Calculated properties

Q: What does GGA-PBEsol give for Nb2O2I3Br [No. 1] (remark: doubtful: it includes the strain energy of another functional's geometry)?
A: The energy of mixing from NbOBr2 and NbOI2 in the C2 structure is -2.625 meV/atom.